{"formula": "α-cristobalite SiO₂(101) surface with 4.9 single silanols/nm²", "case": "etch step (*CH2)SiF3 + HF(g) + NH3(g) → *CH3 + NH3(g) + SiF4(g) (HF breaking the last Si-C back bond, with NH3 as the proton's relay), 1.63 nm² cell", "xc": "rev-vdW-DF2//r2SCAN+rVV10", "remark": "r2SCAN+rVV10 missed its lab check on barriers; a barrierless path may exist; a higher saddle may lie on the way; a proton is already shared or passed in the adsorbed state; the saddle covers only a later part of the step", "activation barrier (from the adsorbed state) [eV]": 1.54}
{"formula": "slab of Ge(111) whose top-layer atoms are each capped with one H", "case": "etch step (*Ge)Si(OH)3 + H2O(g) → *GeH + Si(OH)4(g) (H2O breaking the last Si-Ge back bond), 1.25 nm² cell", "xc": "HSE06-D3(BJ)//r2SCAN+rVV10 with a ωB97M-V cluster correction", "remark": "r2SCAN+rVV10 missed its lab check on barriers", "activation barrier (from the adsorbed state) [eV]": 1.22, "transition-state energy (relative to the separated reactants) [eV]": 0.76, "reverse barrier (from the adsorbed products) [eV]": 1.65}